trigonal Ru7Rh2 (P-31m, #162) by DFT-PBEsol -> incompressibility 331 GPa